Compound; Space group; Theory; dE_g/dT near 300 K (fixed lattice, r2SCAN phonons) [meV/K]
B1 CaSe; -; r2SCAN; -0.303
Al2CaSe4; No. 66; r2SCAN; -0.767